Simulation summary

Formula & Space group & Functional & Remark & Energy relative to the P41 structure [meV/atom] \\
\hline
Te & P2_12_12_1 & rev-vdW-DF2 & doubtful & -18.11 \\